Computed values

The $\mathrm{Al_{Si}}$-$\mathrm{Al_{Si}}$ complex in hafnium silicate (HfSiO$_{4}$) [I4$_{1}$/amd] (charge -1, spin 1/2, about Cs symmetry, nucleus: Hf with 8 O at 2.09 to 2.33 Å, 2.33 Å from the atom with the most spin) was studied in DD-PBE0 on HSE06 geometries (remark: this charge is never the stable one), where its N↑ − N↓ in the atom's Voronoi cell equals -0.009 electrons. The $\mathrm{Sr_{Hf}}$-$\mathrm{Sr_{Hf}}$ complex in ordered Hf$_{0.5}$Zr$_{0.5}$O$_{2}$ [Pc] (polar orthorhombic phase, Hf and Zr in alternate (001) planes, charge -1, spin 1/2, about C1 symmetry, nucleus: Zr with 7 O at 2.03 to 2.38 Å, 2.11 Å from the atom with the most spin) was studied in PBEsol on HSE06 geometries (remark: this charge is never the stable one), where its N↑ − N↓ in the atom's Voronoi cell equals -0.008 electrons. $\mathrm{Pt_{Sn}}$ in tetragonal rutile tin dioxide (charge +1, spin 1/2, about D2h symmetry, nucleus: Sn with 6 O at 2.06 to 2.08 Å, 3.2 Å from the atom with the most spin, mean of 2 alike) was studied in DD-PBE0 on HSE06 geometries, where its N↑ − N↓ in the atom's Voronoi cell equals -0.001 electrons. Vanadium (V, which isn't a vacancy) on Si's site next to interstitial H in 4H-SiC [P63mc] (4H polytype, charge -2, spin 1, on the quasi-cubic site of Si, about Cs symmetry, nucleus: Si with 4 C at 1.82 to 1.90 Å, 3.11 Å from the atom with the most spin, mean of 2 alike) was studied in HSE06, where its N↑ − N↓ in the atom's Voronoi cell equals 0.009 electrons, its integrated s spin density inside the atomic PAW sphere equals 0.004 electrons and its p-orbital spin population in the atom's PAW sphere equals 0.005 electrons. Within HSE06, the $\mathrm{Zr_{Y}}$-$\mathrm{V_{O}}$ complex in cubic yttrium oxide [Ia-3] (charge 0, spin 1/2, on the Y site with 6 O at a mean 2.28 Å, about C1 symmetry, nucleus: Y with 5 O at 2.23 to 2.32 Å, 4.3 Å from the atom with the most spin) is found to have a N↑ − N↓ in the atom's Voronoi cell of 0.084 electrons, an integrated s spin density inside the atomic PAW sphere of 0.007 electrons, a p-orbital spin population in the atom's PAW sphere of 0.018 electrons, a d contribution to the site's PAW-sphere spin magnetisation of 0.028 electrons and a N$_{f}$↑ − N$_{f}$↓ in the atom's PAW sphere of 0.001 electrons. Within HSE06, Ag on Si's site next to interstitial H in diamond cubic Si [Fd-3m] (charge 0, spin 1, about C3v symmetry, nucleus: Si with 1 H at 1.49 Å and 3 Si at 2.33 Å, 4.29 Å from the atom with the most spin) (remark: not fully relaxed) is found to have a N↑ − N↓ in the atom's Voronoi cell of 0.004 electrons, an integrated s spin density inside the atomic PAW sphere of -0.001 electrons, a p-orbital spin population in the atom's PAW sphere of 0.001 electrons and a d contribution to the site's PAW-sphere spin magnetisation of 0.001 electrons. Within DD-PBE0 on HSE06 geometries, vanadium on the Si site in beta-silicon nitride (charge -2, spin 3/2, about Cs symmetry, nucleus: Si with 4 N at 1.63 to 1.76 Å, 2.95 Å from the atom with the most spin, mean of 2 alike) is found to have a N↑ − N↓ in the atom's Voronoi cell of 0.039 electrons. Within r2SCAN on HSE06 geometries, the $\mathrm{Si_{Al}}$-$\mathrm{Si_{Al}}$ complex in α-alumina (charge -1, spin 1/2, about C3 symmetry, nucleus: Si with 3 O at 1.63 Å and 1 Si at 2.15 Å, part of the defect, 2.15 Å from the atom with the most spin) (remark: this charge is never the stable one) is found to have a N↑ − N↓ in the atom's Voronoi cell of 0.004 electrons. Within r2SCAN on HSE06 geometries, the $\mathrm{Al_{Si}}$-$\mathrm{N_{O}}$ complex in zircon-type ZrSiO$_{4}$ (charge +3, spin 1/2, about C1 symmetry, nucleus: Si with 4 O at 1.62 to 1.64 Å, 3.04 Å from the atom with the most spin) is found to have a N↑ − N↓ in the atom's Voronoi cell of 0.001 electrons. Within HSE06, the $\mathrm{Al_{Ga}}$-$\mathrm{Li_{Ga}}$ complex in β-gallium oxide [C2/m] (charge +1, spin 3/2, on the Ga site with 4 O at a mean 1.84 Å and the Ga site with 6 O at a mean 2.00 Å, about C1 symmetry, nucleus: Ga with 4 O at 1.82 to 1.89 Å, 3.64 Å from the atom with the most spin) (remark: the ground state is unsure) is found to have a N↑ − N↓ in the atom's Voronoi cell of -0.006 electrons, an integrated s spin density inside the atomic PAW sphere of -0.005 electrons, a p-orbital spin population in the atom's PAW sphere of -0.010 electrons and a d contribution to the site's PAW-sphere spin magnetisation of 0.005 electrons. $\mathrm{Ir_{Si}}$ in alpha-quartz silica [P3$_{2}$21] (charge -1, spin 1, about C2 symmetry, nucleus: Si with 4 O at 1.60 to 1.63 Å, 3.03 Å from the atom with the most spin, mean of 2 alike) was studied in r2SCAN on HSE06 geometries, where its N↑ − N↓ in the atom's Voronoi cell equals 0.003 electrons. Within DD-PBE0 on HSE06 geometries, the $\mathrm{Ca_{Hf}}$-$\mathrm{F_{O}}$ complex in monoclinic hafnium oxide (charge 0, spin 1/2, on the O site with 3 Hf at a mean 2.08 Å, about C1 symmetry, nucleus: Hf with 7 O at 1.98 to 2.30 Å, 2.12 Å from the atom with the most spin) (remark: this charge is never the stable one) is found to have a N↑ − N↓ in the atom's Voronoi cell of -0.011 electrons. Ti on Ga's site in zinc-blende GaAs [F-43m] (charge -1, spin 1, about Td symmetry, nucleus: Ti with 4 As at 2.54 Å, part of the defect and with the most spin) was studied in DD-PBE0 on HSE06 geometries, where its N↑ − N↓ in the atom's Voronoi cell equals 1.617 electrons. Within PBEsol on HSE06 geometries, the $\mathrm{Mg_{In}}$-$\mathrm{P_{In}}$ complex in zinc-blende indium phosphide (charge 0, spin 1/2, about C1 symmetry, nucleus: P with 3 P at 2.23 to 2.27 Å, part of the defect, 2.64 Å from the atom with the most spin) is found to have a N↑ − N↓ in the atom's Voronoi cell of 0.157 electrons. $\mathrm{Co_{Ti}}$ in antiferrodistortive strontium titanate (charge -2, spin 3/2, about Ci symmetry, nucleus: Ti with 6 O at 1.81 to 2.05 Å, 3.86 Å from the atom with the most spin, mean of 4 alike) was studied in PBEsol on HSE06 geometries (remark: some of the distortion may be the host's own), where its N↑ − N↓ in the atom's Voronoi cell equals 0.002 electrons. The $\mathrm{Mg_{Ga}}$-$\mathrm{V_{P}}$ complex in 3C-gallium phosphide (charge +1, spin 1/2, about C3v symmetry, nucleus: P with 3 Ga at 2.32 to 2.35 Å and 1 Mg at 2.46 Å, 4.65 Å from the atom with the most spin, mean of 3 alike) was studied in DD-PBE0 on HSE06 geometries (remark: this charge is never the stable one), where its N↑ − N↓ in the atom's Voronoi cell equals 0.012 electrons. Within DD-PBE0 on HSE06 geometries, the $\mathrm{Fe_{Ga}}$-$\mathrm{Li_{i}}$ complex in wurtzite gallium nitride [P6$_{3}$mc] (charge +1, spin 5/2, about Cs symmetry, nucleus: Fe with 4 N at 1.96 to 1.99 Å, part of the defect and with the most spin) is found to have a N↑ − N↓ in the atom's Voronoi cell of 4.073 electrons. Within r2SCAN on HSE06 geometries, the $\mathrm{Al_{Ge}}$-$\mathrm{V_{O}}$ complex in alpha-quartz germanium dioxide [P3$_{1}$21] (charge 0, spin 1/2, about C1 symmetry, nucleus: O with 2 Ge at 1.74 to 1.78 Å, 1.78 Å from the atom with the most spin) is found to have a N↑ − N↓ in the atom's Voronoi cell of 0.127 electrons. The $\mathrm{F_{O}}$-$\mathrm{Hf_{La}}$ complex in A-type lanthanum oxide (charge -1, spin 1/2, on the O site with 6 La at a mean 2.73 Å, about C1 symmetry, nucleus: La with 6 O at 2.35 to 2.91 Å and 1 F at 2.76 Å, with the most spin) was studied in HSE06 (remark: the cell is far too small for this state), where its N↑ − N↓ in the atom's Voronoi cell equals 0.124 electrons, its integrated s spin density inside the atomic PAW sphere equals 0.001 electrons, its p-orbital spin population in the atom's PAW sphere equals 0.005 electrons, its d contribution to the site's PAW-sphere spin magnetisation equals 0.046 electrons and its N$_{f}$↑ − N$_{f}$↓ in the atom's PAW sphere equals 0.012 electrons. The $\mathrm{Ge_{Al}}$-$\mathrm{O_{N}}$ complex in wurtzite aluminum nitride (charge -1, spin 1/2, about C1 symmetry, nucleus: Al with 1 O at 1.84 Å and 3 N at 1.90 to 1.96 Å, 2.77 Å from the atom with the most spin) was studied in DD-PBE0 on HSE06 geometries (remark: this charge is never the stable one), where its N↑ − N↓ in the atom's Voronoi cell equals 0.118 electrons. Within PBEsol on HSE06 geometries, Pt on Ge's site in diamond-cubic Ge [Fd-3m] (at the measured lattice, charge +1, spin 1/2, about C3v symmetry, nucleus: Pt with 4 Ge at 2.41 Å, part of the defect and with the most spin) (remark: sensitive to the k-mesh) is found to have a N↑ − N↓ in the atom's Voronoi cell of 0.199 electrons.